First-principles data

monoclinic SbO(PO4) [C2/c]
functional: DFT (r2SCAN)
formation energy from the elements: -1.94 eV per atom

monoclinic Fe2Co8Ni [C2/m]
functional: DFT (r2SCAN)
formation energy from the elements: 0.01 eV per atom

tetragonal VRh4Pt4 [I4/mmm]
functional: DFT (r2SCAN)
formation energy from the elements: -0.31 eV per atom

monoclinic Sr6NiIn2 [P21/c]
functional: DFT (r2SCAN)
formation energy from the elements: -0.20 eV per atom

monoclinic Fe2Rh6Pt [C2/m]
functional: DFT (r2SCAN)
formation energy from the elements: -0.10 eV per atom

triclinic KAsClF3 [P-1]
functional: DFT (r2SCAN)
formation energy from the elements: -2.29 eV per atom

D03 LaMg3
functional: DFT (r2SCAN)
formation energy from the elements: -0.15 eV per atom
expt.: formation enthalpy -51.7 kJ/mol (DO3)

orthorhombic SrCaMgSbP [Cmc21]
functional: r2SCAN+rVV10
formation energy from the elements: -1.14 eV per atom

Rb2BiNpS4 [P2/m]
functional: r2SCAN+rVV10
formation energy from the elements: -1.43 eV per atom

monoclinic Pt4AlSi3 [Pm]
functional: DFT (r2SCAN)
formation energy from the elements: -0.81 eV per atom

WNiP8 [P-31c]
functional: DFT (r2SCAN)
formation energy from the elements: -0.27 eV per atom

TiPtCuAl [F-43m]
functional: DFT (r2SCAN)
formation energy from the elements: -0.77 eV per atom